Simulation summary

Calculations on wurtzite zinc sulfide (-1% biaxial strain parallel to (0001)) with Stillinger-Weber (force field) yield a strain-induced change in total energy of 1.373 meV per atom and a half-trace of the in-plane stress tensor (compression negative) of -1.201 GPa. Calculations on AlGa2InO6 (R3) (+1% [0001] uniaxial strain) with MACE-MPA-0 (machine-learned potential) yield a strain-induced change in total energy of 0.782 meV per atom and a stress along the uniaxial loading direction (positive for tension) of 2.416 GPa. Calculations on Br3ClCs4 (Cmmm) (-0.5% biaxial strain parallel to (001)) with PBE yield a strain-induced change in total energy of 0.223 meV per atom and a half-trace of the in-plane stress tensor (compression negative) of -0.160 GPa. With rigid-ion Morse (force field), we obtain for Li2SrSiO4 (lithium strontium orthosilicate) (P3_121) (+2.25% [11-20]/[1-100] shear strain) a strain-induced change in total energy of 0.812 meV per atom and a shearing stress of 0.992 GPa.